First-principles data

tetragonal Ba₆ZrSnO₂ [P4/mmm, #123] | SCAN (remark: doubtful: it includes the strain energy of another functional's geometry) | ΔE_f -1.0 eV atom⁻¹
TaVN2 [Cm] | DFT (PBEsol) | ΔE_f -0.9 eV atom⁻¹